When lithium sodium chloride (LiNaCl2) [No. 122] is calculated with SevenNet-l3i5+D3(BJ) (machine-learned potential), the E_f is -1.89 eV per atom.

We ran DFT-LDA on Al7GaC2O8 [No. 8] and found that its E_f is -2.36 eV per atom.